Calculated properties

| Compound | Space group | Case | Functional | Remark | Result |
|---|---|---|---|---|---|
| gaseous LaCl3(PH3) | - | name: trichloro(phosphine)lanthanum | binary-encounter-Bethe (BEB) theory on G0W0 levels//ωB97X-D3(BJ) | not checked against measurements | peak total electron-impact ionization cross section 21.2 Å²; electron energy at the peak of the ionization cross section 64 eV |
| HfZrO4 | Pc | W on Hf's site next to a vacancy of O, polar orthorhombic phase, Hf and Zr in alternate (001) planes, charge 0, spin 1, on the O site with 2 Hf and 2 Zr at a mean 2.19 Å, about C1 symmetry, nucleus: W with 6 O at 2.07 to 2.17 Å, part of the defect and with the most spin | HSE | - | net spin on the atom (in its Voronoi cell) 1.635 electrons; net s spin on the atom (in its PAW sphere) 0.090 electrons; net p spin on the atom (in its PAW sphere) 0.005 electrons; net d spin on the atom (in its PAW sphere) 1.490 electrons; net f spin on the atom (in its PAW sphere) 0.001 electrons |
| PtAl | P2_13 | free-standing [100] NW (diameter 2.1 nm), 116 atoms/cell, cell formula Al58Pt58 | r²SCAN | this method missed its lab check on elements' work functions | work function 4.75 eV |
| added Sb atom in a-TiB2 | - | relaxation started from the biggest holes in the network, averaged over sites | RPBE on r²SCAN geometries | the same calculation in r2SCAN missed its lab check; a learned potential made the glass; an estimate, as the glass settled further at some sites; the glass settled further at some sites; other atoms move most in some hops; single hops understate the barrier to diffusion | solution energy at the easiest hop's saddle (against bulk Sb) 5.04 eV |
| bixbyite indium sesquioxide | Ia-3 | nitrogen atom occupying an oxygen lattice site paired with a hydrogen interstitial defect, μ_tot(q = +1) = 1 μB, μ_tot(q = 0) = 0 μB, q = 0 in a metastable atomic configuration | r²SCAN | one charge is never the lowest (negative U); such energies were too low in their lab check | vertical photoionization energy (electron release from charge 0) 1.54 eV |
| bare amorphous Al2O3 | - | N atom (bonded to 2 C and Si, and to Al of the surface) of intact adsorbed SiMe3(NMe2), coverage 0.90 per nm² | HSE06 ΔSCF on r²SCAN+rVV10 geometries | its lab check passed, but had no case like this; one small patch, and a learned potential made the glass; at best metastable, as a reacted form is lower | core-level N 1s binding energy (from the vacuum level of the adsorbate-free surface, calibrated to one measured line) 405.62 eV |
| surface-hydroxylated anatase TiO2(001) (4.7 OH_t/nm²) | - | surface Ti atom (bonded to 5 O, and to N of the adsorbate; 1.4 Å below the adsorbate-free surface's top heavy atom) beside intact adsorbed HfCp(NMe2)3, surface coverage 0.78 nm⁻² | PBEsol ΔSCF on r²SCAN+rVV10 geometries | its lab check passed, but had no case like this; the real surface's full reconstruction is left out; its calibration, in a metal, may not carry over; at best metastable, as a reacted form is lower; less sure, as electrons probably drifted into a level that the hole pulls down; less sure for a transition metal in a compound | core-level Ti 2p3/2 binding energy (from the vacuum level of the adsorbate-free surface, calibrated to one measured line) 462.82 eV |
| amorphous In-Ga-Zn-O (In:Ga:Zn = 1:4:1) | - | O atom (bonded to 2 In and 1 Ga; 3.37 Å from the defect) at interstitial H (charge -1; as a hydroxyl; nearest metals Ga at 2.4 Å, Ga at 2.5 Å, In at 2.5 Å, Ga at 3.3 Å and Ga at 3.5 Å) | r²SCAN | not checked against measurements; a learned potential made the glass; the structure isn't a minimum in HSE06; metals trap two of the electrons, and in HSE06 such forms are almost never as stable as charge +1; includes a lasting rearrangement of the glass; without the cell's charged background, about 0.2 eV higher per unit of positive charge; with the core hole its sign may differ | initial-state O 1s binding-energy shift (relative to its element's mean in the defect-free film) 0.14 eV; initial-state O 1s binding-energy shift (relative to the same atom without the defect) 0.01 eV |